DFT results

The reaction O-SiHMe(OEt)* + O3 → O-SiMe(OEt)(OOOH)* (oxidant's insertion; following O-H* + SiHMe(OEt)2 → O-SiHMe(OEt)* + EtOH; the grafted Si is bonded to one O of the surface) on α-cristobalite SiO2(101) with 4.9 single Si-OH groups per nm² (1.63 nm² supercell) was studied in transition-state theory on rev-vdW-DF2//r2SCAN+rVV10 (remark: not checked against measurements; one determinant describes ozone poorly), where its log10 k_ads→TS (k in s⁻¹) at 300 °C equals 10.5 and its log10 k_ads→TS (k in s⁻¹) at 400 °C equals 10.7.